DFT results

## Ba2AuSi3 in Fddd
r2SCAN meta-GGA results
resistivity times mean free path along worst axis: 253 ×10⁻¹⁶ Ω m²

## MnRhO4 in I41md
r2SCAN+U results
resistivity times mean free path along worst axis: 115 ×10⁻¹⁶ Ω m²
spin polarisation of current: 100 %

## Sr2Rh3CuZn4 in P-4m2
r2SCAN meta-GGA results
resistivity times mean free path along worst axis: 21.7 ×10⁻¹⁶ Ω m²

## ScMgPd2Al4 in Amm2
r2SCAN meta-GGA results
resistivity times mean free path along worst axis: 18.2 ×10⁻¹⁶ Ω m²

## BaPtAs2 in Cm
r2SCAN+rVV10 results
resistivity times mean free path along worst axis: 361 ×10⁻¹⁶ Ω m²

## LaNi4Zn2 in I4/mmm
r2SCAN meta-GGA results
resistivity times mean free path along worst axis: 22.7 ×10⁻¹⁶ Ω m²

## BaCu2Si2 in I4/mmm
r2SCAN meta-GGA results
resistivity times mean free path along worst axis: 13.9 ×10⁻¹⁶ Ω m²

## Y3In3TiSe8 in R-3m
r2SCAN+rVV10 results
resistivity times mean free path along worst axis: 439 ×10⁻¹⁶ Ω m²

## LaCe2RhPd2Pb3 in Amm2
r2SCAN meta-GGA results
resistivity times mean free path along worst axis: 54.5 ×10⁻¹⁶ Ω m²

## Nb4SiBi2 in I4/mcm
r2SCAN meta-GGA results
resistivity times mean free path along worst axis: 25.9 ×10⁻¹⁶ Ω m²

## PdAgAu6 in P4/mmm
r2SCAN meta-GGA results
resistivity times mean free path along worst axis: 12.4 ×10⁻¹⁶ Ω m²

## EuCo2Si2 in I4/mmm
r2SCAN meta-GGA results
resistivity times mean free path along worst axis: 18.4 ×10⁻¹⁶ Ω m²
spin polarisation of current: -15 %

## La3Rh7P2 in Cmmm
r2SCAN meta-GGA results
resistivity times mean free path along worst axis: 27.1 ×10⁻¹⁶ Ω m²

## Y4CoB14 in P4/mnc
r2SCAN meta-GGA results
resistivity times mean free path along worst axis: 27.0 ×10⁻¹⁶ Ω m²

## Nb2S in P4/nmm
r2SCAN+rVV10 results
resistivity times mean free path along worst axis: 41.9 ×10⁻¹⁶ Ω m²

## MnCrS4 in P2/m
r2SCAN+rVV10 results
resistivity times mean free path along worst axis: 61.2 ×10⁻¹⁶ Ω m²
spin polarisation of current: 63 %

## MgPd9In2 in P4/mmm
r2SCAN meta-GGA results
resistivity times mean free path along worst axis: 11.5 ×10⁻¹⁶ Ω m²

## HfNiB4 in Pbam
r2SCAN meta-GGA results
resistivity times mean free path along worst axis: 22.4 ×10⁻¹⁶ Ω m²

## Ti2Ni9Ge in P4/mmm
r2SCAN meta-GGA results
resistivity times mean free path along worst axis: 91.8 ×10⁻¹⁶ Ω m²

## RhNb3Te6 in P6322
r2SCAN meta-GGA results
resistivity times mean free path along worst axis: 65.9 ×10⁻¹⁶ Ω m²

## YPt2Zn4 in P42/mnm
r2SCAN meta-GGA results
resistivity times mean free path along worst axis: 16.3 ×10⁻¹⁶ Ω m²

## Ca8Al2Si in Immm
r2SCAN meta-GGA results
resistivity times mean free path along worst axis: 90.4 ×10⁻¹⁶ Ω m²
spin polarisation of current: 17 %

## LaNiAlN in P4/nmm
r2SCAN meta-GGA results
resistivity times mean free path along worst axis: 17.3 ×10⁻¹⁶ Ω m²

## Y2Rh5Zn2Sb in P4/mbm
r2SCAN meta-GGA results
resistivity times mean free path along worst axis: 31.3 ×10⁻¹⁶ Ω m²

## Mg2Pt3Si2 in R3m
r2SCAN meta-GGA results
resistivity times mean free path along worst axis: 13.3 ×10⁻¹⁶ Ω m²

## GaZr5S8 in C2/m
r2SCAN meta-GGA results
resistivity times mean free path along worst axis: 79.7 ×10⁻¹⁶ Ω m²

## Co5RhPt6 in Immm
r2SCAN meta-GGA results
resistivity times mean free path along worst axis: 16.7 ×10⁻¹⁶ Ω m²
spin polarisation of current: 64 %

## Nb3Co8Zn in R3m
r2SCAN meta-GGA results
resistivity times mean free path along worst axis: 19.5 ×10⁻¹⁶ Ω m²
spin polarisation of current: 16 %

## BaNiSe2 in P4/nmm
r2SCAN meta-GGA results
resistivity times mean free path along worst axis: 408 ×10⁻¹⁶ Ω m²

## TiWZn in P4/nmm
r2SCAN meta-GGA results
resistivity times mean free path along worst axis: 45.9 ×10⁻¹⁶ Ω m²

## Ca3PtN in Pnma
r2SCAN meta-GGA results
resistivity times mean free path along worst axis: 25.9 ×10⁻¹⁶ Ω m²

## Sr2Au2Al in Fdd2
r2SCAN meta-GGA results
resistivity times mean free path along worst axis: 42.8 ×10⁻¹⁶ Ω m²